{"compound": "Mg2In6Ga", "space_group": "No. 12", "method": "DFT (r2SCAN)", "mean Bader effective charge Q_B of Mg [e]": 1.45, "mean Bader effective charge Q_B of In [e]": -0.38, "mean Bader effective charge Q_B of Ga [e]": -0.63}
{"compound": "Mn3Sn(PO4)6", "space_group": "No. 1", "method": "r²SCAN+U", "mean Bader effective charge Q_B of Mn [e]": 2.16, "mean Bader effective charge Q_B of Sn [e]": 2.81, "mean Bader effective charge Q_B of P [e]": 3.90, "mean Bader effective charge Q_B of O [e]": -1.36}
{"compound": "Pr3RuI3", "space_group": "No. 11", "method": "r²SCAN+rVV10", "mean Bader effective charge Q_B of Pr [e]": 1.42, "mean Bader effective charge Q_B of Ru [e]": -2.07, "mean Bader effective charge Q_B of I [e]": -0.73}
{"compound": "Ni3MnCr2(PO4)6", "space_group": "R3", "method": "r²SCAN+U", "mean Bader effective charge Q_B of Ni [e]": 1.52, "mean Bader effective charge Q_B of Mn [e]": 2.11, "mean Bader effective charge Q_B of Cr [e]": 2.01, "mean Bader effective charge Q_B of P [e]": 3.89, "mean Bader effective charge Q_B of O [e]": -1.42}
{"compound": "Al9CrO12(BO3)2", "space_group": "P1", "method": "r²SCAN+U", "mean Bader effective charge Q_B of Al [e]": 2.59, "mean Bader effective charge Q_B of Cr [e]": 1.90, "mean Bader effective charge Q_B of B [e]": 2.43, "mean Bader effective charge Q_B of O [e]": -1.67}
{"compound": "Sr3Pd20Si6", "space_group": "No. 225", "method": "DFT (r2SCAN)", "mean Bader effective charge Q_B of Sr [e]": 1.36, "mean Bader effective charge Q_B of Pd [e]": -0.45, "mean Bader effective charge Q_B of Si [e]": 0.81}
{"compound": "La3Ga2AlO9", "space_group": "No. 164", "method": "DFT (r2SCAN)", "mean Bader effective charge Q_B of La [e]": 2.17, "mean Bader effective charge Q_B of Ga [e]": 2.03, "mean Bader effective charge Q_B of Al [e]": 2.60, "mean Bader effective charge Q_B of O [e]": -1.46}
{"compound": "BaLaNiO4", "space_group": "No. 107", "method": "r²SCAN+U", "mean Bader effective charge Q_B of Ba [e]": 1.53, "mean Bader effective charge Q_B of La [e]": 2.11, "mean Bader effective charge Q_B of Ni [e]": 1.39, "mean Bader effective charge Q_B of O [e]": -1.26}
{"compound": "FeCoP", "space_group": "No. 189", "method": "DFT (r2SCAN)", "mean Bader effective charge Q_B of Fe [e]": 0.62, "mean Bader effective charge Q_B of Co [e]": 0.03, "mean Bader effective charge Q_B of P [e]": -0.65}
{"compound": "Zr3Ti2Ge3", "space_group": "No. 193", "method": "DFT (r2SCAN)", "mean Bader effective charge Q_B of Zr [e]": 1.15, "mean Bader effective charge Q_B of Ti [e]": 1.06, "mean Bader effective charge Q_B of Ge [e]": -1.86}
{"compound": "RbLuFeS3", "space_group": "No. 11", "method": "r²SCAN+rVV10", "mean Bader effective charge Q_B of Rb [e]": 0.83, "mean Bader effective charge Q_B of Lu [e]": 1.97, "mean Bader effective charge Q_B of Fe [e]": 0.93, "mean Bader effective charge Q_B of S [e]": -1.24}
{"compound": "Ti6CN5", "space_group": "No. 12", "method": "DFT (r2SCAN)", "mean Bader effective charge Q_B of Ti [e]": 1.84, "mean Bader effective charge Q_B of C [e]": -1.98, "mean Bader effective charge Q_B of N [e]": -1.81}
{"compound": "Mg3AlSn2", "space_group": "No. 65", "method": "DFT (r2SCAN)", "mean Bader effective charge Q_B of Mg [e]": 1.48, "mean Bader effective charge Q_B of Al [e]": -0.90, "mean Bader effective charge Q_B of Sn [e]": -1.77}
{"compound": "TiTaPt2", "space_group": "No. 123", "method": "DFT (r2SCAN)", "mean Bader effective charge Q_B of Ti [e]": 1.35, "mean Bader effective charge Q_B of Ta [e]": 1.14, "mean Bader effective charge Q_B of Pt [e]": -1.24}
{"compound": "MgRuSn", "space_group": "No. 107", "method": "DFT (r2SCAN)", "mean Bader effective charge Q_B of Mg [e]": 1.59, "mean Bader effective charge Q_B of Ru [e]": -1.37, "mean Bader effective charge Q_B of Sn [e]": -0.22}
{"compound": "CaLaIrGa", "space_group": "No. 38", "method": "DFT (r2SCAN)", "mean Bader effective charge Q_B of Ca [e]": 1.33, "mean Bader effective charge Q_B of La [e]": 1.31, "mean Bader effective charge Q_B of Ir [e]": -1.87, "mean Bader effective charge Q_B of Ga [e]": -0.77}
{"compound": "Ba2CeNpO6", "space_group": "No. 225", "method": "r²SCAN+U", "mean Bader effective charge Q_B of Ba [e]": 1.60, "mean Bader effective charge Q_B of Ce [e]": 2.34, "mean Bader effective charge Q_B of Np [e]": 2.46, "mean Bader effective charge Q_B of O [e]": -1.33}
{"compound": "CaCoP", "space_group": "C2/m", "method": "DFT (r2SCAN)", "mean Bader effective charge Q_B of Ca [e]": 1.39, "mean Bader effective charge Q_B of Co [e]": -0.33, "mean Bader effective charge Q_B of P [e]": -1.07}
{"compound": "TiCr2Ni9", "space_group": "P4/mmm", "method": "DFT (r2SCAN)", "mean Bader effective charge Q_B of Ti [e]": 1.45, "mean Bader effective charge Q_B of Cr [e]": 0.84, "mean Bader effective charge Q_B of Ni [e]": -0.35}
{"compound": "LiAg3Pt2O6", "space_group": "No. 12", "method": "DFT (r2SCAN)", "mean Bader effective charge Q_B of Li [e]": 0.90, "mean Bader effective charge Q_B of Ag [e]": 0.53, "mean Bader effective charge Q_B of Pt [e]": 1.61, "mean Bader effective charge Q_B of O [e]": -0.95}
{"compound": "Na3Cd3OsO8", "space_group": "No. 166", "method": "DFT (r2SCAN)", "mean Bader effective charge Q_B of Na [e]": 0.88, "mean Bader effective charge Q_B of Cd [e]": 1.28, "mean Bader effective charge Q_B of Os [e]": 2.68, "mean Bader effective charge Q_B of O [e]": -1.15}
{"compound": "Co4PdS8", "space_group": "C2/m", "method": "DFT (r2SCAN)", "mean Bader effective charge Q_B of Co [e]": 0.79, "mean Bader effective charge Q_B of Pd [e]": 0.53, "mean Bader effective charge Q_B of S [e]": -0.46}
{"compound": "Y4PdS3", "space_group": "No. 65", "method": "DFT (r2SCAN)", "mean Bader effective charge Q_B of Y [e]": 1.75, "mean Bader effective charge Q_B of Pd [e]": -2.01, "mean Bader effective charge Q_B of S [e]": -1.66}
{"compound": "barium zincate", "space_group": "No. 152", "method": "DFT (r2SCAN)", "mean Bader effective charge Q_B of Ba [e]": 1.54, "mean Bader effective charge Q_B of Zn [e]": 1.21, "mean Bader effective charge Q_B of O [e]": -1.38}